Simulation summary

We ran DFT-r2SCAN on interstitial F in HfTiC2 (R-3m) and found that its Δμ_tot of the cell upon incorporation of a single F atom is 0.00 μB.
When an interstitial fluorine atom in hafnium titanium carbide HfTi2C3 (Immm) is calculated with DFT-r2SCAN, the Δμ_tot of the cell upon incorporation of a single F atom is 0.00 μB.
We ran DFT-r2SCAN on an interstitial fluorine atom in hafnium tantalum carbide Hf2TaC3 (Pnma) and found that its Δμ_tot of the cell upon incorporation of a single F atom is 0.00 μB.